DFT (r2SCAN) gives NiHf2S4 in Cm (temperature: 300 K) a median free path ℓ of the phonons that carry heat of 110 nm, a median speed of heat-carrying phonons of 2.5 km/s and a median relaxation time of heat-carrying phonons of 35 ps.
DFT (r2SCAN) predicts that dicalcium plumbide (Ca2Pb) in Pnma (temperature: 600 K) has a median free path ℓ of the phonons that carry heat of 11 nm, a median speed of heat-carrying phonons of 1.7 km/s and a median relaxation time of heat-carrying phonons of 6.4 ps.
DFT (r2SCAN) gives Y2WO6 in P2/c (at 600 K) a median free path ℓ of the phonons that carry heat of 18 nm, a median speed of heat-carrying phonons of 3.1 km/s and a median relaxation time of heat-carrying phonons of 4.9 ps.
DFT (r2SCAN) predicts that pyrite-type CdS2 in Pa-3 (at 300 K) has a median free path ℓ of the phonons that carry heat of 53 nm, a median speed of heat-carrying phonons of 2.3 km/s and a median relaxation time of heat-carrying phonons of 22 ps.
DFT (r2SCAN) predicts that kotulskite (PdTe) in P63/mmc (at 300 K) has a median free path ℓ of the phonons that carry heat of 5.4 nm, a median speed of heat-carrying phonons of 1.6 km/s and a median relaxation time of heat-carrying phonons of 2.6 ps.
DFT (r2SCAN) gives Mg3ZnO4 in Cm (temperature: 300 K) a median free path ℓ of the phonons that carry heat of 66 nm, a median speed of heat-carrying phonons of 3.6 km/s and a median relaxation time of heat-carrying phonons of 18 ps.
DFT (r2SCAN) gives Ca2BeSi2O7 in P-421m (temperature: 600 K) a median free path ℓ of the phonons that carry heat of 4.4 nm, a median speed of heat-carrying phonons of 3.7 km/s and a median relaxation time of heat-carrying phonons of 0.98 ps.
DFT (r2SCAN) predicts that LaEr3S6 in P21/m (at 300 K) has a median free path ℓ of the phonons that carry heat of 41 nm, a median speed of heat-carrying phonons of 2.2 km/s and a median relaxation time of heat-carrying phonons of 19 ps.
r²SCAN+U predicts that Sr2FeScO5 in Cmc21 (temperature: 300 K) has a median free path ℓ of the phonons that carry heat of 21 nm, a median speed of heat-carrying phonons of 2.9 km/s and a median relaxation time of heat-carrying phonons of 6.9 ps.
DFT (r2SCAN) gives WC-type molybdenum monocarbide (temperature: 300 K) a median free path ℓ of the phonons that carry heat of 300 nm, a median speed of heat-carrying phonons of 4.9 km/s and a median relaxation time of heat-carrying phonons of 56 ps.
r²SCAN+U gives CaTi2O4 in Cmcm (at 600 K) a median free path ℓ of the phonons that carry heat of 13 nm, a median speed of heat-carrying phonons of 4.2 km/s and a median relaxation time of heat-carrying phonons of 2.8 ps.
DFT (r2SCAN) predicts that Sr5Si2N6 in C2/c (temperature: 300 K) has a median free path ℓ of the phonons that carry heat of 5.3 nm, a median speed of heat-carrying phonons of 1.9 km/s and a median relaxation time of heat-carrying phonons of 3.2 ps.
DFT (r2SCAN) predicts that Be5Te3Se2 in I-4m2 (at 300 K) has a median free path ℓ of the phonons that carry heat of 120 nm, a median speed of heat-carrying phonons of 2.3 km/s and a median relaxation time of heat-carrying phonons of 51 ps.
r²SCAN+U predicts that double perovskite Ba2CoWO6 (temperature: 600 K) has a median free path ℓ of the phonons that carry heat of 10 nm, a median speed of heat-carrying phonons of 2.6 km/s and a median relaxation time of heat-carrying phonons of 4.0 ps.
r²SCAN+rVV10 gives 1T-hafnium disulfide (temperature: 300 K) a median free path ℓ of the phonons that carry heat of 90 nm, a median speed of heat-carrying phonons of 3.1 km/s and a median relaxation time of heat-carrying phonons of 27 ps.
DFT (r2SCAN) gives hcp cobalt in P63/mmc (temperature: 300 K) a median free path ℓ of the phonons that carry heat of 13 nm, a median speed of heat-carrying phonons of 2.6 km/s and a median relaxation time of heat-carrying phonons of 4.6 ps.
r²SCAN+U predicts that Sr2AlVO5 in Ima2 (temperature: 300 K) has a median free path ℓ of the phonons that carry heat of 48 nm, a median speed of heat-carrying phonons of 3.5 km/s and a median relaxation time of heat-carrying phonons of 12 ps.
r²SCAN+U gives Ni2MnTi3(PO4)6 in R3 (temperature: 600 K) a median free path ℓ of the phonons that carry heat of 13 nm, a median speed of heat-carrying phonons of 3.7 km/s and a median relaxation time of heat-carrying phonons of 2.6 ps.
DFT (r2SCAN) predicts that Ba2Mn2OSe2F2 in I4/mmm (temperature: 300 K) has a median free path ℓ of the phonons that carry heat of 8.5 nm, a median speed of heat-carrying phonons of 2.0 km/s and a median relaxation time of heat-carrying phonons of 4.5 ps.
r²SCAN+U gives Rb2CoF6 in Fm-3m (at 300 K) a median free path ℓ of the phonons that carry heat of 8.4 nm, a median speed of heat-carrying phonons of 1.6 km/s and a median relaxation time of heat-carrying phonons of 4.8 ps.
DFT (r2SCAN) predicts that Ti8C5 in R-3m (at 600 K) has a median free path ℓ of the phonons that carry heat of 56 nm, a median speed of heat-carrying phonons of 4.6 km/s and a median relaxation time of heat-carrying phonons of 12 ps.
DFT (r2SCAN) gives inverse Heusler Fe2CoGe (temperature: 300 K) a median free path ℓ of the phonons that carry heat of 15 nm, a median speed of heat-carrying phonons of 2.7 km/s and a median relaxation time of heat-carrying phonons of 5.2 ps.
DFT (r2SCAN) predicts that SnRuSbO6 in P42nm (temperature: 600 K) has a median free path ℓ of the phonons that carry heat of 41 nm, a median speed of heat-carrying phonons of 3.6 km/s and a median relaxation time of heat-carrying phonons of 9.7 ps.
r²SCAN+U+rVV10 predicts that CoMnO4 in Pmc21 (temperature: 300 K) has a median free path ℓ of the phonons that carry heat of 91 nm, a median speed of heat-carrying phonons of 5.1 km/s and a median relaxation time of heat-carrying phonons of 16 ps.